Relaxed structures from a DFT study of a Ge dangling bond (backed by two Ge and one Si) near the interface of SiO2 on relaxed Si0.25Ge0.75(001)

They can include metastable forms and reference structures, such as a clean host or a free molecule. Learned potentials proposed many of the starting structures, and made any amorphous part.

A reaction's end (Ge70H4O72Si66, charge +1, net moment 1 μB), relaxed in r2SCAN:
212
Lattice="11.2212 0 0 0 11.2212 0 0.0683 0.5976 30.4881" pbc="T T T"
O 10.553 5.582 0.099
O 11.096 0.357 0.419
Ge 6.672 1.272 0.413
Ge 1.739 7.345 0.417
O 5.41 9.334 0.437
O 3.588 11.145 0.416
Si 4.81 4.823 0.706
Si 6.688 6.387 0.701
Si 10.341 10.195 0.739
Si 0.987 1.514 0.823
Si 9.629 4.499 0.884
Si 5.882 8.384 1.69
H 9.175 10.476 1.712
Si 2.784 0.389 1.803
Ge 2.938 5.795 1.875
Ge 5.687 2.968 1.951
Ge 0.249 8.536 1.976
Ge 11.072 3.076 2.103
Ge 8.071 0.434 2.234
Ge 8.307 5.762 2.312
Ge 4.169 1.617 3.333
Ge 4.306 7.279 3.279
Ge 1.622 10.043 3.316
Ge 1.461 4.436 3.35
Ge 9.856 7.281 3.41
Ge 6.952 9.818 3.384
Ge 9.762 1.659 3.557
Ge 7.022 4.223 3.61
Ge 5.543 0.12 4.746
Ge 0.047 0.129 4.751
Si 2.827 3.029 4.764
Ge 0.029 5.812 4.791
Ge 5.569 5.772 4.803
Si 2.931 8.635 4.757
Si 8.483 8.641 4.821
Si 8.44 2.974 5.018
Ge 1.439 1.608 6.139
Ge 1.477 7.245 6.134
Ge 7.069 7.19 6.15
Ge 7 1.511 6.212
Si 4.176 4.382 6.182
Si 9.868 4.41 6.227
Si 4.212 9.982 6.198
Si 9.854 9.995 6.182
Ge 2.832 0.173 7.571
Ge 0.033 2.998 7.581
Ge 5.587 2.983 7.568
Ge 2.821 5.789 7.573
Ge 8.46 5.788 7.595
Ge 0.03 8.612 7.571
Ge 5.641 8.61 7.558
Ge 8.464 11.36 7.595
Ge 4.204 1.595 9.024
Ge 9.843 1.59 9.005
Ge 1.442 4.375 9.015
Ge 7.048 4.354 8.997
Ge 4.226 7.209 8.986
Ge 9.835 7.216 9.019
Ge 1.443 9.989 9.021
Ge 7.055 9.969 9.015
Si 2.844 3.01 10.411
Si 8.468 2.985 10.389
Ge 5.609 5.768 10.39
Ge 11.215 5.753 10.413
Si 2.856 8.598 10.399
Si 8.436 8.603 10.407
Ge 5.637 11.392 10.415
Ge 11.24 11.391 10.432
Ge 1.463 1.626 11.808
Ge 7.083 1.614 11.799
Si 9.819 4.34 11.786
Si 4.213 4.38 11.779
Ge 1.453 7.168 11.766
Ge 7.03 7.194 11.779
Si 4.236 9.974 11.764
Si 9.804 9.975 11.755
Ge 11.18 8.553 13.095
Ge 11.24 3.021 13.226
Ge 5.656 3.067 13.17
Ge 2.825 5.726 13.213
Ge 8.421 5.734 13.151
Ge 5.586 8.583 13.195
Ge 2.905 11.399 13.159
Ge 8.482 11.379 13.194
Ge 1.39 9.968 14.423
Ge 4.339 1.617 14.585
Ge 9.841 1.613 14.643
Ge 9.835 7.094 14.557
Ge 4.14 7.195 14.641
Ge 7.083 9.93 14.584
Ge 1.447 4.352 14.736
Ge 6.998 4.472 14.691
Si 8.507 8.533 15.93
Si 2.664 8.605 15.918
Si 8.429 3.033 15.992
Ge 0.08 11.354 15.957
Ge 5.755 11.376 16
Si 2.883 2.881 16.051
Ge 11.24 5.825 16.141
Ge 5.563 5.928 16.149
Ge 3.771 10.378 17.032
Si 2.04 0.866 17.126
Si 10.309 9.514 17.108
Si 7.216 1.558 17.338
Si 0.839 7.842 17.258
Si 4.268 4.304 17.393
Si 7.06 7.395 17.431
Ge 9.905 4.216 17.497
H 10.926 3.169 17.97
O 8.426 0.9 18.268
O 7.745 6.282 18.391
O 3.303 5.087 18.512
O 6.488 8.556 18.457
H 3.977 10.021 18.5
Si 5.554 2.672 18.55
O 9.884 9.931 18.647
O 1.86 0.807 18.784
O 1.034 7.72 18.905
O 4.365 1.617 18.979
Si 8.889 5.518 19.236
Si 9.005 11.083 19.369
Si 2.927 1.593 19.721
O 0.897 5.236 19.66
O 2.27 3.047 19.847
Si 2.383 4.63 19.769
O 9.952 6.63 19.776
O 6.244 3.171 19.928
Si 0.333 6.723 19.975
Si 6.651 9.166 19.954
O 7.7 10.389 20.038
O 9.972 0.618 20.448
O 8.164 4.844 20.528
O 5.206 9.693 20.496
Si 6.72 4.271 20.993
O 5.585 5.423 21.038
O 7.149 8.011 20.997
O 3.183 0.996 21.183
O 2.986 5.114 21.177
O 3.966 7.506 21.264
O 0.681 7.18 21.48
Si 4.228 5.974 21.706
Si 4.415 8.986 21.732
Si 10.554 11.458 21.922
O 10.042 9.943 22.138
O 3.122 9.823 22.199
O 0.941 11.444 22.178
O 6.862 3.509 22.398
Si 2.549 11.336 22.367
Si 6.934 7.984 22.606
O 5.533 8.771 22.918
O 9.892 1.228 23.008
Si 0.516 6.919 23.062
O 6.898 6.467 23.152
O 4.235 5.832 23.319
O 11.033 5.497 23.367
O 8.146 8.667 23.383
Si 9.663 9.144 23.478
O 10.762 8.01 23.724
O 3.083 0.643 23.804
O 1.94 7.003 23.808
Si 6.57 3.052 23.912
O 5.18 2.247 24.049
Si 9.32 1.957 24.326
O 9.831 3.465 24.303
O 7.708 1.994 24.354
Si 3.214 6.298 24.487
Si 10.137 4.995 24.614
Si 7.183 5.919 24.653
Si 4.079 1.379 24.849
O 6.58 4.416 24.809
O 8.785 5.853 24.831
O 9.673 10.095 24.751
O 2.793 4.995 25.334
O 3.932 7.367 25.461
O 9.829 1.243 25.695
O 3.187 2.416 25.703
O 6.537 6.981 25.709
O 4.772 11.569 25.912
O 10.976 5.106 25.988
Si 10.234 10.929 25.968
O 0.625 10.781 26.099
Si 3.215 3.864 26.393
Si 5.202 7.58 26.438
O 5.241 9.149 26.864
O 4.651 4.184 27.064
Si 4.524 10.575 27.176
O 9.587 10.307 27.328
O 2.919 10.414 27.35
Si 1.444 11.018 27.478
O 2.186 3.839 27.617
Si 10.726 5.036 27.569
O 1.351 1.36 27.827
O 5.029 6.705 27.797
O 9.227 5.549 27.935
O 10.934 3.518 28.141
Si 5.235 5.149 28.208
O 0.58 6.042 28.265
Si 1.181 2.856 28.378
O 6.792 4.723 28.351
Si 10.319 9.723 28.635
O 5.045 11.177 28.617
O 0.654 10.214 28.655
O 10.364 8.128 28.811
Si 8.071 5.403 29.05
Si 0.182 7.048 29.467
O 4.514 4.956 29.651
O 7.553 6.814 29.719
O 1.555 2.84 29.947
O 9.558 10.348 29.927
O 8.67 4.452 30.248
Si 5.102 11.356 30.241
H 2.795 8.988 30.39

A reaction's end (Ge70H4O72Si66, charge +1, net moment 1 μB), relaxed in r2SCAN:
212
Lattice="11.2212 0 0 0 11.2212 0 0.0683 0.5976 30.4881" pbc="T T T"
O 10.592 5.566 0.106
O 11.145 0.322 0.361
O 3.583 11.124 0.44
Ge 6.681 1.171 0.488
Ge 1.678 7.426 0.46
O 5.38 9.298 0.455
Si 4.801 4.816 0.699
Si 6.693 6.377 0.712
Si 0.98 1.493 0.806
Si 10.089 10.375 0.815
Si 9.648 4.493 0.874
Si 5.892 8.371 1.707
Si 2.773 0.376 1.814
Ge 5.677 2.935 1.92
Ge 2.91 5.817 1.856
Ge 0.109 8.641 1.949
Ge 8.347 0.192 2.026
Ge 11.056 3.041 2.108
Ge 8.323 5.748 2.314
Ge 4.182 1.607 3.32
Ge 1.464 4.411 3.319
Ge 4.299 7.265 3.268
Ge 7.058 9.821 3.312
Ge 1.584 10.025 3.3
Ge 9.868 7.272 3.405
Ge 9.713 1.6 3.506
Ge 7.02 4.194 3.573
Ge 0.045 0.137 4.744
Si 2.92 8.622 4.741
Ge 5.595 11.308 4.688
Si 2.836 3.01 4.753
Ge 0.037 5.787 4.775
Ge 5.573 5.755 4.784
Si 8.482 8.611 4.822
Si 8.439 2.942 4.99
Ge 1.444 1.597 6.125
Ge 1.48 7.224 6.115
Ge 7.068 7.168 6.136
Si 4.236 9.973 6.147
Ge 7.002 1.486 6.184
Si 4.185 4.365 6.162
Si 9.866 4.382 6.194
Si 9.864 9.979 6.16
Ge 2.853 0.157 7.549
Ge 5.639 8.593 7.546
Ge 0.036 2.983 7.573
Ge 5.593 2.962 7.559
Ge 2.829 5.774 7.568
Ge 8.463 5.766 7.583
Ge 0.035 8.595 7.565
Ge 8.47 11.341 7.586
Ge 4.209 1.577 9.01
Ge 9.846 1.575 8.99
Ge 7.055 4.334 8.982
Ge 1.445 4.361 9.002
Ge 4.229 7.197 8.975
Ge 9.838 7.197 9.002
Ge 1.46 9.974 8.997
Ge 7.057 9.952 8.998
Si 2.848 2.994 10.409
Si 8.473 2.968 10.392
Ge 11.221 5.741 10.412
Ge 5.616 5.753 10.389
Si 2.86 8.585 10.401
Si 8.439 8.586 10.403
Ge 0.03 11.376 10.423
Ge 5.643 11.377 10.415
Si 9.811 9.961 11.743
Ge 1.466 1.61 11.802
Ge 7.087 1.599 11.795
Si 9.824 4.328 11.781
Si 4.216 4.367 11.773
Ge 1.456 7.155 11.762
Ge 7.034 7.181 11.774
Si 4.242 9.961 11.761
Ge 11.184 8.543 13.1
Ge 11.245 3.008 13.229
Ge 5.66 3.054 13.174
Ge 2.829 5.714 13.217
Ge 8.426 5.723 13.155
Ge 5.59 8.571 13.201
Ge 2.911 11.386 13.163
Ge 8.489 11.365 13.196
Ge 1.395 9.957 14.425
Ge 4.343 1.606 14.588
Ge 9.846 1.6 14.646
Ge 9.838 7.086 14.561
Ge 4.143 7.186 14.643
Ge 7.09 9.919 14.586
Ge 1.45 4.341 14.739
Ge 7.003 4.462 14.694
Si 8.511 8.524 15.939
Si 2.668 8.596 15.925
Si 8.434 3.023 15.997
Ge 0.088 11.343 15.963
Ge 5.761 11.366 16.007
Si 2.889 2.871 16.057
Ge 11.242 5.815 16.148
Ge 5.567 5.92 16.154
Ge 3.776 10.368 17.04
Si 2.047 0.857 17.136
Si 10.312 9.508 17.118
Si 7.221 1.552 17.346
Si 0.84 7.836 17.265
Si 4.27 4.299 17.397
Si 7.061 7.39 17.44
Ge 9.907 4.207 17.507
H 10.93 3.16 17.973
O 8.434 0.899 18.273
O 7.742 6.27 18.392
O 3.301 5.088 18.506
O 6.494 8.553 18.463
H 3.981 10.009 18.507
Si 5.557 2.668 18.557
O 9.891 9.932 18.654
O 1.868 0.8 18.792
O 1.037 7.715 18.909
O 4.371 1.611 18.984
Si 8.887 5.513 19.244
Si 9.012 11.085 19.38
Si 2.933 1.591 19.73
O 0.896 5.231 19.658
O 2.277 3.047 19.838
Si 2.384 4.631 19.768
O 9.952 6.628 19.768
O 6.249 3.177 19.928
Si 0.333 6.718 19.979
Si 6.655 9.166 19.961
O 7.703 10.39 20.039
O 9.976 0.621 20.458
O 8.165 4.843 20.537
O 5.209 9.695 20.497
Si 6.718 4.274 21.002
O 5.585 5.429 21.034
O 7.154 8.012 21.002
O 3.189 1.005 21.194
O 2.989 5.118 21.172
O 3.966 7.511 21.263
O 0.675 7.174 21.482
Si 4.229 5.979 21.707
Si 4.417 8.99 21.736
Si 10.558 11.467 21.937
O 3.125 9.829 22.199
O 10.045 9.952 22.151
O 0.947 11.453 22.184
O 6.847 3.51 22.403
Si 2.554 11.343 22.38
Si 6.938 7.989 22.614
O 5.534 8.774 22.919
O 9.9 1.242 23.019
Si 0.513 6.917 23.067
O 6.904 6.471 23.155
O 4.236 5.835 23.317
O 11.03 5.496 23.373
O 8.145 8.68 23.387
Si 9.666 9.152 23.491
O 10.759 8.01 23.723
O 3.093 0.643 23.815
O 1.941 7.005 23.8
Si 6.568 3.058 23.923
O 5.18 2.253 24.069
Si 9.322 1.962 24.343
O 9.832 3.471 24.33
O 7.709 2 24.354
Si 3.216 6.306 24.487
Si 10.14 5.003 24.63
Si 7.185 5.929 24.662
O 6.585 4.426 24.814
O 8.787 5.864 24.841
O 9.682 10.098 24.765
Si 4.077 1.386 24.869
O 2.797 5.006 25.337
O 3.934 7.384 25.448
O 9.82 1.242 25.708
O 3.174 2.427 25.705
O 6.534 6.997 25.708
O 4.766 11.585 25.94
O 10.987 5.129 25.996
Si 10.233 10.929 25.991
O 0.626 10.798 26.115
Si 3.216 3.874 26.398
Si 5.196 7.595 26.437
O 5.227 9.161 26.87
O 4.659 4.186 27.055
Si 4.516 10.587 27.204
O 9.586 10.308 27.343
O 2.911 10.439 27.38
Si 1.43 11.036 27.504
O 2.192 3.86 27.626
Si 10.74 5.081 27.58
O 1.334 1.385 27.836
O 5.016 6.712 27.787
O 9.236 5.593 27.933
O 10.948 3.569 28.168
Si 5.242 5.159 28.197
O 6.804 4.755 28.328
O 0.585 6.108 28.26
Si 1.186 2.881 28.394
O 5.049 11.172 28.645
Si 10.299 9.761 28.684
O 0.639 10.229 28.672
O 10.331 8.162 28.876
Si 8.077 5.434 29.041
Si 0.178 7.088 29.485
O 4.524 4.958 29.639
H 7.442 2.329 29.742
O 7.543 6.834 29.722
O 9.493 10.401 29.928
O 1.575 2.861 29.96
O 8.677 4.483 30.235
Si 5.105 11.338 30.274
H 2.757 9.05 30.44

A reaction's end (Ge70H4O72Si66, charge +1, net moment 1 μB), relaxed in r2SCAN:
212
Lattice="11.2212 0 0 0 11.2212 0 0.0683 0.5976 30.4881" pbc="T T T"
O 10.547 5.557 0.085
O 11.168 0.316 0.347
Ge 6.755 1.181 0.436
O 5.415 9.305 0.431
O 3.617 11.137 0.442
Ge 1.606 7.479 0.452
Si 4.673 5.094 0.597
Si 6.717 6.397 0.715
Si 1.001 1.486 0.804
Si 10.098 10.386 0.815
Si 9.641 4.463 0.872
H 4.808 3.77 1.474
Si 5.908 8.389 1.703
Si 2.782 0.358 1.814
Ge 2.817 5.911 1.879
Ge 8.378 0.209 2.034
Ge 0.079 8.665 1.967
Ge 11.071 3.03 2.099
Ge 5.889 2.663 2.177
Ge 8.332 5.729 2.314
Ge 1.463 4.396 3.333
Ge 4.315 7.28 3.274
Ge 7.067 9.82 3.318
Ge 1.592 10.017 3.317
Ge 4.151 1.503 3.419
Ge 9.872 7.264 3.424
Ge 9.743 1.602 3.531
Ge 7.062 4.235 3.662
Ge 5.621 11.254 4.748
Ge 0.06 0.131 4.758
Si 2.838 3.007 4.775
Ge 0.044 5.777 4.786
Ge 5.554 5.759 4.812
Si 2.927 8.62 4.752
Si 8.494 8.606 4.828
Si 8.475 2.925 5.025
Ge 1.487 7.218 6.13
Ge 7.016 1.48 6.217
Ge 1.445 1.592 6.152
Si 4.184 4.356 6.194
Si 9.883 4.381 6.23
Ge 7.072 7.172 6.155
Si 4.234 9.943 6.195
Si 9.871 9.974 6.177
Ge 2.858 0.155 7.563
Ge 0.044 2.978 7.595
Ge 5.602 2.955 7.57
Ge 2.827 5.768 7.578
Ge 8.47 5.765 7.591
Ge 0.042 8.591 7.568
Ge 5.643 8.576 7.572
Ge 8.483 11.333 7.599
Ge 4.217 1.573 9.028
Ge 9.855 1.565 9.011
Ge 7.062 4.33 8.997
Ge 1.452 4.357 9.025
Ge 4.232 7.18 8.999
Ge 9.845 7.195 9.016
Ge 7.065 9.946 9.016
Ge 1.463 9.968 9.012
Si 2.857 2.989 10.414
Si 8.48 2.963 10.392
Ge 5.622 5.741 10.395
Ge 11.224 5.736 10.416
Si 2.866 8.579 10.402
Si 8.447 8.582 10.406
Ge 0.037 11.367 10.431
Ge 5.65 11.371 10.418
Ge 1.474 1.606 11.81
Ge 7.093 1.595 11.802
Si 9.828 4.322 11.788
Si 4.223 4.358 11.783
Ge 1.46 7.152 11.769
Ge 7.041 7.175 11.779
Si 4.247 9.956 11.766
Si 9.816 9.955 11.754
Ge 11.189 8.537 13.099
Ge 0.029 3.003 13.226
Ge 5.667 3.048 13.174
Ge 2.834 5.71 13.213
Ge 8.431 5.717 13.152
Ge 5.597 8.566 13.195
Ge 2.917 11.381 13.161
Ge 8.494 11.362 13.194
Ge 1.399 9.954 14.425
Ge 4.349 1.601 14.588
Ge 9.85 1.598 14.644
Ge 9.843 7.079 14.56
Ge 4.148 7.181 14.64
Ge 7.093 9.916 14.584
Ge 1.456 4.337 14.736
Ge 7.007 4.459 14.691
Si 8.516 8.52 15.931
Si 2.673 8.591 15.919
Si 8.438 3.021 15.991
Ge 0.09 11.341 15.958
Ge 5.765 11.361 16.004
Si 2.893 2.868 16.052
Ge 11.249 5.811 16.143
Ge 5.572 5.916 16.147
Ge 3.779 10.364 17.035
Si 2.049 0.854 17.128
Si 10.316 9.504 17.11
Si 7.225 1.55 17.339
Si 0.846 7.832 17.257
Si 4.274 4.296 17.391
Si 7.065 7.388 17.431
Ge 9.912 4.204 17.498
H 10.932 3.158 17.972
O 8.44 0.896 18.264
O 7.745 6.273 18.39
Si 5.561 2.666 18.549
O 3.307 5.084 18.505
O 6.495 8.552 18.454
H 3.979 10.008 18.504
O 9.892 9.924 18.648
O 1.87 0.798 18.786
O 1.041 7.711 18.905
O 4.375 1.608 18.976
Si 8.892 5.51 19.233
Si 9.016 11.08 19.368
Si 2.936 1.588 19.719
O 0.9 5.228 19.658
O 2.28 3.043 19.839
Si 2.388 4.626 19.764
O 9.955 6.624 19.767
O 6.245 3.172 19.928
Si 6.658 9.167 19.949
Si 0.336 6.715 19.972
O 7.705 10.391 20.031
O 9.981 0.615 20.448
O 8.169 4.839 20.528
O 5.214 9.693 20.492
Si 6.721 4.274 20.991
O 5.591 5.432 21.028
O 7.161 8.014 20.992
O 3.194 0.999 21.184
O 2.993 5.113 21.17
O 3.965 7.509 21.258
O 0.677 7.173 21.478
Si 4.232 5.978 21.697
Si 4.42 8.987 21.728
Si 10.562 11.462 21.924
O 10.052 9.947 22.146
O 3.131 9.827 22.199
O 0.949 11.451 22.177
O 6.853 3.517 22.398
Si 2.558 11.341 22.368
Si 6.945 7.989 22.6
O 5.538 8.766 22.913
O 9.897 1.234 23.006
O 6.921 6.468 23.139
Si 0.521 6.922 23.062
O 4.241 5.835 23.311
O 11.059 5.495 23.384
O 8.146 8.683 23.383
Si 9.668 9.15 23.485
O 10.757 8.005 23.721
O 3.093 0.65 23.803
O 1.952 7.027 23.793
Si 6.573 3.065 23.915
O 5.18 2.268 24.065
O 7.709 2.001 24.348
Si 9.322 1.962 24.324
O 9.83 3.471 24.301
Si 3.222 6.317 24.474
Si 10.151 4.995 24.623
Si 7.204 5.933 24.645
O 6.598 4.432 24.811
O 8.805 5.866 24.833
O 9.686 10.094 24.763
Si 4.072 1.399 24.854
O 2.788 5.027 25.334
O 3.948 7.391 25.437
O 9.826 1.25 25.693
O 3.165 2.441 25.687
O 6.555 7.01 25.685
O 4.756 11.6 25.931
O 10.982 5.092 26.003
Si 10.235 10.937 25.981
O 0.628 10.803 26.11
Si 3.204 3.885 26.383
Si 5.219 7.611 26.408
O 5.243 9.175 26.847
O 4.648 4.198 27.044
Si 4.517 10.593 27.185
O 9.583 10.33 27.34
O 2.915 10.426 27.374
Si 1.434 11.027 27.499
O 2.188 3.861 27.618
Si 10.735 5.056 27.585
O 1.353 1.375 27.842
O 5.054 6.729 27.765
O 9.223 5.547 27.939
O 10.956 3.552 28.19
Si 5.244 5.174 28.169
O 6.786 4.72 28.349
O 0.563 6.106 28.258
Si 1.2 2.871 28.398
O 5.053 11.178 28.627
Si 10.29 9.767 28.675
O 0.638 10.215 28.66
O 10.298 8.164 28.855
Si 8.07 5.389 29.052
Si 0.138 7.088 29.475
O 4.496 5.03 29.614
O 7.549 6.798 29.727
O 9.498 10.407 29.929
O 1.608 2.854 29.96
O 8.659 4.431 30.247
Si 5.12 11.339 30.251
H 2.708 9.074 30.421

A reaction's end (Ge70H4O72Si66, charge +1, net moment 1 μB), relaxed in HSE06:
212
Lattice="11.2212 0 0 0 11.2212 0 0.0683 0.5976 30.4881" pbc="T T T"
O 10.58 5.577 0.123
O 11.143 0.311 0.383
Ge 6.682 1.165 0.486
Ge 1.676 7.42 0.472
O 5.385 9.293 0.46
O 3.593 11.114 0.455
Si 4.804 4.823 0.717
Si 6.694 6.375 0.734
Si 0.978 1.485 0.8
Si 10.09 10.365 0.826
Si 9.644 4.498 0.887
Si 5.89 8.37 1.714
Si 2.772 0.376 1.814
Ge 5.679 2.93 1.921
Ge 2.909 5.816 1.87
Ge 8.345 0.189 2.029
Ge 0.111 8.635 1.962
Ge 11.062 3.04 2.108
Ge 8.323 5.748 2.334
Ge 4.179 1.609 3.323
Ge 1.466 4.407 3.327
Ge 4.298 7.268 3.275
Ge 7.059 9.817 3.318
Ge 1.586 10.028 3.305
Ge 9.87 7.274 3.419
Ge 9.712 1.6 3.506
Ge 7.017 4.185 3.579
Ge 0.044 0.139 4.744
Si 2.922 8.626 4.747
Ge 5.593 11.306 4.686
Si 2.838 3.01 4.76
Ge 0.038 5.784 4.782
Ge 5.573 5.755 4.785
Si 8.482 8.613 4.832
Si 8.44 2.94 4.996
Ge 1.444 1.597 6.127
Ge 1.482 7.226 6.117
Ge 7.068 7.166 6.138
Ge 7.001 1.483 6.185
Si 4.185 4.367 6.164
Si 9.866 4.381 6.196
Si 4.237 9.975 6.15
Si 9.865 9.982 6.162
Ge 5.639 8.594 7.546
Ge 2.853 0.158 7.551
Ge 0.036 2.983 7.575
Ge 5.593 2.964 7.559
Ge 2.831 5.775 7.571
Ge 8.464 5.765 7.585
Ge 0.035 8.597 7.566
Ge 8.471 11.342 7.588
Ge 4.209 1.58 9.012
Ge 9.846 1.577 8.991
Ge 7.056 4.334 8.983
Ge 1.446 4.362 9.003
Ge 4.229 7.199 8.976
Ge 9.837 7.199 9.003
Ge 1.461 9.975 8.999
Ge 7.058 9.951 8.999
Si 2.849 2.997 10.411
Si 8.474 2.97 10.392
Ge 11.222 5.743 10.412
Ge 5.616 5.755 10.388
Si 2.861 8.587 10.402
Si 8.439 8.587 10.405
Ge 0.031 11.379 10.424
Ge 5.644 11.378 10.414
Si 9.812 9.963 11.74
Ge 1.467 1.612 11.805
Ge 7.087 1.601 11.793
Si 9.824 4.331 11.778
Si 4.217 4.369 11.77
Ge 1.458 7.158 11.762
Ge 7.033 7.184 11.776
Si 4.243 9.962 11.758
Ge 11.184 8.546 13.097
Ge 11.244 3.013 13.227
Ge 5.662 3.057 13.169
Ge 2.831 5.717 13.215
Ge 8.428 5.723 13.153
Ge 5.588 8.575 13.201
Ge 2.914 11.386 13.161
Ge 8.491 11.366 13.191
Ge 1.398 9.958 14.423
Ge 4.345 1.607 14.583
Ge 9.844 1.603 14.641
Ge 9.838 7.091 14.558
Ge 4.14 7.191 14.647
Ge 7.092 9.923 14.582
Ge 1.45 4.347 14.735
Ge 7.003 4.461 14.691
Si 8.512 8.53 15.934
Si 2.661 8.6 15.928
Si 2.89 2.874 16.043
Si 8.434 3.023 15.995
Ge 0.092 11.35 15.95
Ge 5.763 11.371 16.001
Ge 11.239 5.82 16.142
Ge 5.572 5.92 16.148
Ge 3.775 10.377 17.032
Si 2.05 0.867 17.122
Si 10.313 9.519 17.108
Si 7.218 1.558 17.348
Si 0.829 7.841 17.264
Si 4.269 4.297 17.383
Si 7.069 7.387 17.433
Ge 9.916 4.202 17.497
H 10.94 3.153 17.96
O 8.419 0.912 18.289
O 7.766 6.268 18.369
Si 5.545 2.669 18.546
O 3.301 5.083 18.489
O 6.499 8.54 18.46
H 3.981 10.018 18.5
O 9.891 9.957 18.637
O 1.862 0.821 18.775
O 1.014 7.712 18.907
O 4.36 1.61 18.958
Si 8.89 5.499 19.233
Si 9.009 11.091 19.38
O 0.904 5.23 19.644
Si 2.93 1.597 19.716
O 2.288 3.055 19.84
Si 2.392 4.636 19.756
O 9.951 6.602 19.781
O 6.213 3.179 19.924
Si 0.329 6.707 19.979
Si 6.657 9.161 19.953
O 7.708 10.379 20.028
O 9.969 0.618 20.466
O 8.151 4.82 20.508
O 5.211 9.693 20.479
Si 6.708 4.264 20.993
O 7.148 8.015 21.001
O 5.589 5.426 21.053
O 3.191 1.009 21.177
O 2.997 5.135 21.151
O 3.982 7.519 21.272
O 0.672 7.154 21.483
Si 4.23 5.986 21.709
Si 4.425 9.003 21.727
Si 10.567 11.477 21.94
O 3.134 9.843 22.186
O 10.067 9.964 22.169
O 0.956 11.468 22.172
O 6.855 3.495 22.388
Si 2.562 11.354 22.368
Si 6.936 8.007 22.61
O 5.543 8.806 22.909
O 9.916 1.25 23.025
Si 0.505 6.908 23.068
O 6.891 6.496 23.163
O 4.213 5.836 23.315
O 11.021 5.492 23.38
O 8.149 8.695 23.37
Si 9.669 9.152 23.493
O 10.749 8.001 23.713
O 3.1 0.653 23.802
O 1.926 7.001 23.813
Si 6.576 3.053 23.909
O 5.207 2.221 24.056
O 7.734 2.024 24.354
Si 9.342 1.962 24.352
O 9.883 3.457 24.369
Si 3.206 6.308 24.492
Si 10.139 5.001 24.64
Si 7.171 5.927 24.656
O 6.56 4.427 24.787
O 8.769 5.833 24.829
O 9.674 10.071 24.783
Si 4.089 1.382 24.86
O 2.803 5.014 25.352
O 3.933 7.386 25.444
O 9.814 1.219 25.711
O 3.204 2.442 25.686
O 6.527 6.987 25.711
O 4.755 11.578 25.941
O 10.971 5.171 26.008
Si 10.226 10.91 26
O 0.617 10.776 26.118
Si 3.225 3.876 26.401
Si 5.192 7.593 26.435
O 5.222 9.158 26.867
O 4.655 4.191 27.08
Si 4.51 10.582 27.205
O 9.582 10.301 27.357
O 2.906 10.433 27.381
Si 1.425 11.025 27.5
O 2.19 3.841 27.617
Si 10.732 5.083 27.588
O 1.326 1.375 27.815
O 5.013 6.716 27.786
O 9.232 5.588 27.956
O 10.944 3.561 28.142
Si 5.239 5.17 28.213
O 6.799 4.762 28.35
O 0.58 6.091 28.284
Si 1.176 2.867 28.376
O 5.042 11.161 28.648
Si 10.302 9.755 28.691
O 0.639 10.228 28.674
O 10.341 8.159 28.875
Si 8.072 5.436 29.062
Si 0.174 7.082 29.496
H 7.445 2.327 29.741
O 4.523 4.984 29.655
O 7.539 6.831 29.746
O 1.553 2.84 29.943
O 9.502 10.388 29.939
O 8.673 4.484 30.253
Si 5.105 11.328 30.276
H 2.757 9.04 30.45
